NaPb3Ta2O9 (P-3m1, no. 164) / HSE06 / volume 13.9 Å³/atom
Ta5Co4Mo (P4/mmm, no. 123) / PET-OMat-S (machine-learned potential) (remark: without LO-TO splitting) / highest zone-center phonon frequency 229 cm-1
VFe2Al (Fm-3m, no. 225), ε_biax = -0.5% in the (001) plane / LDA / lowest optical phonon at the zone centre (negative if imaginary) 243.3 cm⁻¹
KInMo2O8 (P-3m1, no. 164) / RS-DDH / computed band gap 7.25 eV
NaICl2 (P6_3/mmc, no. 194) / MACE-MPA-0 (machine-learned potential) / volume 34.8 Å³/atom
ordered Mg0.4Zn0.6S (Imm2, no. 44), -0.5% uniaxial strain parallel to [010] / PBEsol / hole mass (harmonic mean over directions) 0.505 m_e / energy relative to the unstrained cell 0.128 meV/atom / uniaxial stress, positive in tension -0.358 GPa
Sr2Pt6Si (C2/m, no. 12), +3% uniaxial strain parallel to [100] / PBEsol / density of states within about 0.2 eV of the Fermi level 0.334 states/eV per atom / energy relative to the unstrained cell 7.801 meV/atom / uniaxial stress, positive in tension 4.529 GPa
FeNi3 (I4/mmm, no. 139) / r2SCAN / density of states within about 0.2 eV of the Fermi level 0.860 states/eV per atom / mean Fermi velocity 2.829 10⁵ m/s / spin polarisation near the Fermi level -67.59 % / shear modulus (Hill average) 98.51 GPa / Young's modulus (Hill average) 255.5 GPa / elastic constant C11 286.0 GPa